compound & system & theory & remark & binding energy of the Ir 4f7/2 photoemission line (zero at the Fermi level, calibrated using one measured line) [eV] & iridium 4f7/2 core-electron binding energy shift (ΔCEBE) from the same level in the substrate [eV] & initial-state Ir 4f7/2 chemical shift referenced to the substrate signal [eV] & relaxation contribution to the Ir 4f7/2 chemical shift with respect to the substrate peak [eV] \\
\hline
O-covered Ir(111) (0.25 ML, fcc sites, 2×2) & surface Ir atom (bonded to O and 9 Ir, and to In of the adsorbate; 1.2 Å below the adsorbate-free surface's top heavy atom; one of 3 alike) beside intact adsorbed InCl3, surface coverage 0.98 nm⁻² & r2SCAN ΔSCF on r2SCAN+rVV10 geometries & its lab check passed, but had no case like this; partly dissociated, with a bond stretched by over 18% & 60.63 & -0.18 & -0.23 & 0.05 \\